1. TbPtGe2 (space group Immm, No. 71): r2SCAN meta-GGA Vzz(Pt) 6.74 ×10²¹ V/m², Pt quadrupolar asymmetry parameter ηQ 0.90